Calculated properties

compound, symmetry, functional, V/N [Å^3/atom]
tetragonal KVFeAs₂, "I-4m2, #119", r2SCAN, 22